Computed values

extra Sr atom in organosilicate glass (SiCOH) with one methyl group to three Si, charge +2, mean over cells | DD-PBE0 on r²SCAN geometries (remark: not checked against measurements; the glass is a bond-switching model) | E_m for migration 10 Å away from the lowest-energy site 1.21 eV
an extra Mo atom in amorphous ZrSiO4, charge 0, mean over cells | r²SCAN (remark: not checked against measurements; a learned potential made the glass; charge or spin leaves the guest in some cells) | E_m for migration 10 Å away from the lowest-energy site 2.26 eV
W interstitial in carbon-doped oxide (SiCOH) with CH3:Si = 2:3, charge +1, mean over cells | r²SCAN (remark: not checked against measurements; the glass is a bond-switching model; a saddle is unconfirmed; a lower path may be missing) | E_m for migration 10 Å away from the lowest-energy site 3.23 eV
Rh_i in amorphous ZrO2, charge +1, mean over cells | HSE06 on r²SCAN geometries (remark: not checked against measurements; a learned potential made the glass; a lower path may be missing) | E_m for migration 10 Å away from the lowest-energy site 2.61 eV
added nickel atom in amorphous SiO2 with OH/Si = 1/6, charge 0, mean over cells | PBEsol on r²SCAN geometries (remark: not checked against measurements; the glass is a bond-switching model; a lower path may be missing) | E_m for migration 10 Å away from the lowest-energy site 1.85 eV
an extra Ag atom in amorphous SiOₓ with x = 1.5, charge +1, mean over cells | PBEsol on r²SCAN geometries (remark: not checked against measurements; the glass is a bond-switching model) | E_m for migration 10 Å away from the lowest-energy site 0.47 eV
Mo_i in amorphous Al3O3N, charge +2, mean over cells | PBEsol on r²SCAN geometries (remark: not checked against measurements; a learned potential made the glass; a lower path may be missing) | E_m for migration 10 Å away from the lowest-energy site 3.39 eV
an extra Ru atom in amorphous Zn2SiO4, charge +2, mean over cells | HSE06 on r²SCAN geometries (remark: not checked against measurements; a learned potential made the glass; a lower path may be missing) | E_m for migration 10 Å away from the lowest-energy site 2.77 eV
an extra Zn atom in amorphous La2O3, charge +2, mean over cells | r²SCAN+rVV10 on r²SCAN geometries (remark: not checked against measurements; a learned potential made the glass) | E_m for migration 10 Å away from the lowest-energy site 2.11 eV
an extra Mn atom in fluorosilicate glass (SiOF) with 7% F, charge 0, mean over cells | DD-PBE0 on r²SCAN geometries (remark: not checked against measurements; the glass is a bond-switching model) | E_m for migration 10 Å away from the lowest-energy site 2.52 eV
Ni_i in amorphous ZnSnO3, charge +2, mean over cells | PBEsol on r²SCAN geometries (remark: not checked against measurements; a learned potential made the glass; a lower path may be missing) | E_m for migration 10 Å away from the lowest-energy site 1.71 eV
interstitial metal atom, Nb, in a-SiN:H with hydrogen concentration of 20 at.%, charge 0, mean over cells | HSE06 on r²SCAN geometries (remark: not checked against measurements; the glass is a bond-switching model; a lower path may be missing; charge or spin leaves the guest in some cells) | E_m for migration 10 Å away from the lowest-energy site 3.88 eV
an extra Sc atom in porous organosilicate glass (SiCOH) with two methyl groups to three Si, charge +1, mean over cells | r²SCAN+rVV10 on r²SCAN geometries (remark: not checked against measurements; the glass is a bond-switching model; a lower path may be missing; a saddle is unconfirmed) | E_m for migration 10 Å away from the lowest-energy site 3.03 eV
interstitial Co solute atom in hydrogenated amorphous silicon carbonitride SiCN:H (21% H), charge 0, mean over cells | PBEsol on r²SCAN geometries (remark: not checked against measurements; the glass is a bond-switching model; the guest binds to a flaw of the glass in some cells; charge or spin leaves the guest in some cells) | E_m for migration 10 Å away from the lowest-energy site 2.90 eV
an extra La atom in amorphous CaMgSi2O6, charge +3, mean over cells | HSE06 on r²SCAN geometries (remark: not checked against measurements; a learned potential made the glass; a lower path may be missing) | E_m for migration 10 Å away from the lowest-energy site 3.82 eV
single Rh interstitial in borosilicate glass containing four B per 15 Si atoms, charge +1, mean over cells | HSE06 on r²SCAN geometries (remark: not checked against measurements; the glass is a bond-switching model) | E_m for migration 10 Å away from the lowest-energy site 0.44 eV
an extra Co atom in amorphous Al3O3N, charge +1, mean over cells | HSE06 on r²SCAN geometries (remark: not checked against measurements; a learned potential made the glass; a lower path may be missing) | E_m for migration 10 Å away from the lowest-energy site 2.24 eV
Ru_i in amorphous MgAl2O4, charge 0, mean over cells | PBEsol on r²SCAN geometries (remark: not checked against measurements; a learned potential made the glass) | E_m for migration 10 Å away from the lowest-energy site 3.03 eV
La_i in amorphous ZrSiO4, charge +3, mean over cells | r²SCAN+rVV10 on r²SCAN geometries (remark: not checked against measurements; a learned potential made the glass) | E_m for migration 10 Å away from the lowest-energy site 3.22 eV
Ir_i in amorphous CaMgSi2O6, charge 0, mean over cells | PBEsol on r²SCAN geometries (remark: not checked against measurements; a learned potential made the glass) | E_m for migration 10 Å away from the lowest-energy site 2.36 eV
an extra Ti atom in amorphous Ga2O3, charge +4, mean over cells | PBEsol on r²SCAN geometries (remark: not checked against measurements; a learned potential made the glass; a lower path may be missing) | E_m for migration 10 Å away from the lowest-energy site 4.72 eV
Ni_i in amorphous Si4O5N2, charge +1, mean over cells | DD-PBE0 on r²SCAN geometries (remark: not checked against measurements; a learned potential made the glass) | E_m for migration 10 Å away from the lowest-energy site 1.64 eV
Co_i in amorphous Ge2As3Se5, charge 0, mean over cells | HSE06 on r²SCAN geometries (remark: not checked against measurements; a learned potential made the glass; the guest binds to a flaw of the glass in some cells; charge or spin leaves the guest in some cells; an electronic state is unsure; a lower path may be missing) | E_m for migration 10 Å away from the lowest-energy site 1.05 eV
Ag_i in amorphous In2O3, charge +1, mean over cells | r²SCAN+rVV10 on r²SCAN geometries (remark: not checked against measurements; a learned potential made the glass; a lower path may be missing) | E_m for migration 10 Å away from the lowest-energy site 1.76 eV